r2SCAN run on (010)-oriented HfPd8Al2 surface in Immm, 10.3 Å film finished: density of electronic states g(E) within roughly 0.2 eV on either side of the Fermi level = 0.302 states/eV per atom
r2SCAN run on V2SnPtS7Te in Cm finished: ρ = 4.959 g/cc, mean nearest-neighbour (NN) spacing = 2.401 angstrom, a-axis length = 11.74 angstrom, lattice parameter b = 6.995 angstrom, c lattice constant = 7.282 angstrom, β angle of the conventional unit cell = 120.7 deg
r2SCAN run on Ta4Nb3V in P4/mmm, neutral Nb vacancy (Vac_Nb) (14-fold site), 32-atom cell finished: mean outward relaxation of the nearest neighbours around the defect = -0.015 angstrom, largest displacement of a host atom = 0.053 angstrom
r2SCAN run on Nb5Si3 in Fmmm, vanadium substitutional on Nb (4-fold site), 1 in 20 finished: ΔE_sub = 0.04 eV
HSE06 run on CdI3 in C2 finished: calculated widest band gap in the vicinity of the Fermi level = 2.831 eV, calculated occupied-unoccupied gap = 2.831 eV
r2SCAN run on NbCo7 in Fm-3m, neutral Co-on-Nb antisite, 32-atom cell, Nb-rich finished: defect formation energy = -0.88 eV
r2SCAN-L run on PtNi2Ge4 in R-3m, (0001) surface, 16.9 Å film finished: workfunction = 4.13 eV
PBEsol run on GaAl3AsSb3 in P3m1 finished: softest optical mode frequency at q = 0 (negative if unstable) = 39.40 cm⁻¹
mBEEF run on (001)-oriented Ag3Al surface in C2/c, 11.7 Å film finished: calculated electronic band gap = 0.00 eV
r2SCAN run on CsCl-type IrAl, Mn substitutional on Ir (MnIr), 1 in 16 finished: a-axis length = 2.986 angstrom, ⟨d⟩ from the doped site to its 8 NNs = 2.513 angstrom, volume change per atom = -0.894 %
PBEsol run on Hf3Zr2ScCoBi2 in Ama2 finished: density of electronic states g(E) within roughly 0.4 eV on either side of the Fermi level = 0.882 states/eV per atom, mixing enthalpy with respect to Amm2 Hf4Zr2CoBi2 and Amm2 Zr2Sc4CoBi2 = 18.63 meV/atom
vdW-DF3-opt2 run on La8AsTe4S3 in R-3m, neutral La vacancy (next to 1 As, 2 S and 3 Te), 32-atom cell finished: density of electronic states g(E) within roughly 0.4 eV on either side of the Fermi level = 0.457 states/eV per atom
r2SCAN run on InAu2Sb in Pm, neutral In-on-Au antisite (InAu) (next to 2 Au, 2 In and 4 Sb), 32-atom cell finished: mean outward relaxation of the nearest neighbours around the defect = 0.105 angstrom, largest displacement of a host atom = 0.167 angstrom
PBEsol run on SrV3O7 in Pmmn, Al substitutional on vanadium (Al_V) (9-fold site), 1 in 12 finished: ΔE_sub = -0.73 eV
PBEsol run on (010)-oriented InGa3PAs3 surface in P1, 6.0 Å film finished: valence band maximum below the vacuum level = 5.06 eV
MS-PBEl run on PtNi6Ge in P-6m2, neutral H interstitial, 24-atom cell (remark: doubtful) finished: net spin magnetization integrated over the cell = 9.211 μB
HSE06 run on In4N3P in P3m1, Ga substitutional on In (GaIn) (site 2 of 4), 1 in 16 (remark: doubtful: it includes the strain energy of another functional's geometry) finished: ΔE_sub = -0.20 eV
PET-OMat-S (machine-learned potential) run on Ta4Ni5Sn5 in I-4, neutral Ar interstitial, 28-atom cell, from the pure elements finished: defect formation energy = 3.53 eV
PBEsol run on PdNi in C2/m finished: minimum interatomic distance = 2.469 angstrom
PBEsol+D3 run on (010)-oriented MgCd2SSe2 surface in Cmc21, 10.9 Å film finished: electron affinity χ = 4.28 eV
HSE06 run on HfTa2Nb2C5 in R-3m, Ti substitutional on Ta (TiTa), 1 in 8 finished: density of electronic states g(E) within roughly 0.4 eV on either side of the Fermi level = 0.237 states/eV per atom
LDA run on (11-20)-oriented InSnSb surface in P63mc, 6.4 Å film (remark: doubtful: it includes the strain energy of another functional's geometry) finished: specific surface energy = 0.43 J m⁻²
r2SCAN run on V2TiGa2 in P4/mbm finished: V/N = 14.7 Å³ per atom
HSE06 run on Ca8As5S in I-4, neutral As vacancy (VAs) (site 1 of 2), 28-atom cell finished: density of electronic states g(E) within roughly 0.4 eV on either side of the Fermi level = 0.100 states/eV per atom
HSEsol run on (11-20)-oriented CaLaNi4Ge2 surface in P-6m2, 8.1 Å film (remark: doubtful) finished: density of electronic states g(E) within roughly 0.2 eV on either side of the Fermi level = 0.526 states/eV per atom
TASK run on (001)-oriented Pb2SeTe surface in I41/amd, 9.4 Å film finished: electron affinity χ = 3.17 eV
optB88-vdW run on (110)-oriented Ba4GaO surface in Pmn21, 12.4 Å film (remark: doubtful: it includes the strain energy of another functional's geometry) finished: specific surface energy = 0.67 J m⁻²
r2SCAN run on YCuPb, film with its surfaces parallel to the (10-10) planes, about 8 Å thick, with Au for the outermost Cu finished: workfunction = 4.72 eV
r2SCAN run on AuCu2Sn3 in R-3c, neutral Sn vacancy, 24-atom cell, from the pure elements finished: defect formation energy = 1.34 eV
PBEsol run on CaMgLaAg in P4mm, neutral Ca vacancy, 32-atom cell finished: density of electronic states g(E) within roughly 0.4 eV on either side of the Fermi level = 0.889 states/eV per atom
r2SCAN run on Sc3GaO in Cmcm finished: a-axis length = 3.361 angstrom, lattice parameter b = 11.37 angstrom, c lattice constant = 8.718 angstrom, ρ = 4.399 g/cc, mean nearest-neighbour (NN) spacing = 2.362 angstrom, minimum interatomic distance = 2.241 angstrom
vdW-DF3-opt1 run on TiTa in P4/nmm finished: V/N = 17.1 Å³ per atom